Simulation summary

[LAK with a full core hole on r²SCAN geometries] low-density amorphous InGaZnO4 (5.53 g/cm³), O atom (neighbours Ga at 1.79 Å (which has 4 O), Ga at 1.85 Å (5 O), Zn at 1.98 Å (4 O)), melt-quench model no. 8, without defects, 1 eV smearing, energy calibration from the experimental ZnO peak position (remark: not checked against measurements; a learned potential made the glass): σ_peak (O K-edge absorption, 1st of 4 peaks) = 1.01 Mb, σ_abs at O K-edge peak 2 of 4 = 1.00 Mb, maximum cross-section of the 3rd of 4 peaks in the O K-edge absorption spectrum = 0.99 Mb, O K-edge XAS intensity at the top of peak 4 of 4 (as a cross section) = 0.44 Mb